Simulation summary

Formula; Space group; System; Theory; Remark; Energy of substitution [eV]
PNO; P3₂; arsenic-on-phosphorus substitution, on 1 of 18 sublattice sites; PBEsol; doubtful: the cell isn't fully relaxed; 3.29
AlZnAg₂Te₄; I4̄; germanium-on-aluminum substitution, on 1 of 4 sublattice sites; HSE06; -; 0.62
Cu₇Pd₃; P1̄; nickel-on-palladium substitution (next to 12 Cu), on 1 of 9 sublattice sites; r²SCAN; -; 0.67
InRbCs₂I₄; P2/m; tellurium-on-iodine substitution (next to 3 Cs, 1 In and 2 Rb), on 1 of 16 sublattice sites; r2SCAN+rVV10; doubtful: it includes the strain energy of another functional's geometry; 2.18
Sn₂Rh; I4/mcm; scandium-on-tin substitution, on 1 of 16 sublattice sites; PET-MAD-S 1.6 (machine-learned potential); -; -1.78
Cu₁₁Sb₃; Pm; palladium-on-copper substitution (site 6 of 6), on 1 of 22 sublattice sites; SCAN+rVV10; doubtful: it includes the strain energy of another functional's geometry; -0.69
Al₃Ti₂Hf₂; Cmmm; scandium-on-hafnium substitution, on 1 of 8 sublattice sites; HSE06; -; 0.34
Co₂NiSe₄; I4₁/amd; phosphorus-on-selenium substitution, on 1 of 16 sublattice sites; N12; doubtful: it includes the strain energy of another functional's geometry; 0.32